At the r2SCAN+rVV10 level, Ba$_2$MgTi$_3$O$_9$ in P4/mmm shows a formation enthalpy of -3.27 eV atom⁻¹.